First-principles data

Within anisotropic Eliashberg theory in r²SCAN, trigonal LaMgNi2Ge2 (P-3m1, No. 164) is found to have a superconducting temperature by anisotropic Eliashberg theory in r2SCAN of 8.0 K.

Within anisotropic Eliashberg theory in r²SCAN, orthorhombic Pr2Pt4Al3 (Cmce, No. 64) is found to have a superconducting temperature by anisotropic Eliashberg theory in r2SCAN of 1.5 K.